* PtHfSi in F-43m, No. 216, -2% uniaxial strain along [001]: PET-MAD-S 1.6 (machine-learned potential) energy relative to the unstrained cell 3.574 meV/atom, uniaxial stress, positive in tension -3.114 GPa
* ZrCs2Br5I in I4mm, No. 107, +0.8% biaxial strain in the (100) plane: rev-vdW-DF2 energy relative to the unstrained cell 0.408 meV/atom, mean in-plane stress, positive in tension 0.212 GPa
* GaAu2Y3 in P4/mmm, No. 123, -0.75% uniaxial strain along [100]: MACE-MPA-0 (machine-learned potential) energy relative to the unstrained cell 0.334 meV/atom, uniaxial stress, positive in tension -0.613 GPa
* CoTa2 in I4/mcm, No. 140, -1% biaxial strain in the (001) plane: PET-OMAD-S (machine-learned potential) energy relative to the unstrained cell 3.290 meV/atom, mean in-plane stress, positive in tension -3.510 GPa
* LiI in P-3m1, +1% uniaxial strain along [1-100], other dimensions held: rVV10 energy relative to the unstrained cell 0.213 meV/atom, uniaxial stress, positive in tension 0.211 GPa
* Mg5CaP4 in P-3m1, No. 164, +0.8% biaxial strain in the (0001) plane: SevenNet-l3i5+D3(BJ) (machine-learned potential) energy relative to the unstrained cell 1.069 meV/atom, mean in-plane stress, positive in tension 1.065 GPa
* Zn2SSe in P3m1, No. 156, +1% biaxial strain in the (0001) plane: OFR2 energy relative to the unstrained cell 1.187 meV/atom, mean in-plane stress, positive in tension 1.409 GPa
* cubic perovskite YbCsCl3 in Pm-3m, No. 221, +1.6% uniaxial strain along [110]: MACE-MPA-0 (machine-learned potential) energy relative to the unstrained cell 0.921 meV/atom, uniaxial stress, positive in tension 0.570 GPa
* LaBrClI in Pm, No. 6, +3.38% shear strain between [100] and [010]: r2SCAN energy relative to the unstrained cell 2.440 meV/atom, shear stress 0.714 GPa
* ZnMg5O6 in R32, No. 155, +0.5% biaxial strain in the (0001) plane: WC energy relative to the unstrained cell 0.451 meV/atom, mean in-plane stress, positive in tension 1.250 GPa
* Zr3Mg in I4/mmm, No. 139, -0.75% biaxial strain in the (001) plane: EAM (force field) energy relative to the unstrained cell 0.660 meV/atom, mean in-plane stress, positive in tension -0.647 GPa
* Pt3TeS5 in Cm, No. 8, -3% uniaxial strain along [010]: r2SCAN+D3(BJ) energy relative to the unstrained cell 7.886 meV/atom, uniaxial stress, positive in tension -4.165 GPa
* 4H-ZnS, +2.4% uniaxial strain along [11-20]: PET-OMat-S (machine-learned potential) energy relative to the unstrained cell 3.332 meV/atom, uniaxial stress, positive in tension 2.157 GPa
* B1 InSe, +2.25% biaxial strain in the (001) plane: PBEsol (remark: doubtful: the k-mesh, or the interpolation on it, may be too coarse) energy relative to the unstrained cell 6.530 meV/atom, mean in-plane stress, positive in tension 1.582 GPa
* Pt2Ti2GeSi in R3m, No. 160, -2.25% uniaxial strain along [0001]: SevenNet-0 (machine-learned potential) energy relative to the unstrained cell 1.813 meV/atom, uniaxial stress, positive in tension -1.432 GPa
* ZnIr2V in P4/mmm, No. 123, +2% biaxial strain in the (001) plane, other dimensions held: PET-OMat-S (machine-learned potential) energy relative to the unstrained cell 16.69 meV/atom, mean in-plane stress, positive in tension 8.964 GPa
* MgCd2S3 in P-3m1, -1% biaxial strain in the (0001) plane: r2SCAN energy relative to the unstrained cell 2.103 meV/atom, mean in-plane stress, positive in tension -1.551 GPa
* cubic ZrCaF6 in Fm-3m, No. 225, +1.6% biaxial strain in the (001) plane: MACE-MPA-0 (machine-learned potential) energy relative to the unstrained cell 4.167 meV/atom, mean in-plane stress, positive in tension 1.969 GPa
* ZnCdS2 in R3m, No. 160, +3% shear strain between [0001] and [11-20]: Stillinger-Weber (force field) energy relative to the unstrained cell 1.938 meV/atom, shear stress 0.929 GPa
* HoBa2SbO6 in Fm-3m, No. 225, -4.5% biaxial strain in the (001) plane: r2SCAN (remark: not the ground state; doubtful: the run may have ended in a false, metastable or unconverged electronic or spin state) energy relative to the unstrained cell 167.0 meV/atom
* Sc6Bi2SbS3 in C2/m, +0.8% uniaxial strain along [010]: MACE-MPA-0 (machine-learned potential) energy relative to the unstrained cell 0.321 meV/atom, uniaxial stress, positive in tension 0.596 GPa
* RbCsHCl in R3m, No. 160, -0.8% biaxial strain in the (0001) plane: WC energy relative to the unstrained cell 0.411 meV/atom, mean in-plane stress, positive in tension -0.155 GPa
* YLiCl4 in C2/m, No. 12, +1% uniaxial strain along [010]: PET-OMat-S+D3(BJ) (machine-learned potential) energy relative to the unstrained cell 0.372 meV/atom, uniaxial stress, positive in tension 0.491 GPa
* Al4Ru2Ti3Sc3 in I4/mmm, No. 139, +4.5% shear strain between [100] and [001]: PET-MAD-S 1.6 (machine-learned potential) energy relative to the unstrained cell 8.647 meV/atom, shear stress 3.731 GPa